1. trigonal Ti₃PtSe₈ in P3̄m1, no. 164: BEEF-vdW (remark: doubtful: it relaxed to a cell whose proportions differ from the given one's by over 8%) mean atomic volume 24.4 Å3/atom
2. rhombohedral TiNb₅N₆ in R32, no. 155: OFR2 mean atomic volume 10.6 Å3/atom